Calculated properties

According to r²SCAN+rVV10, amorphous As8Sb8Te84 (remark: a learned potential made the glass) has a density of 5.726 g cm⁻³, a modulus of elasticity of 19.317 GPa, a mean coordination of 2.443, a mean bond length of 2.834 Å and a formation energy E_f of 0.101 eV per atom.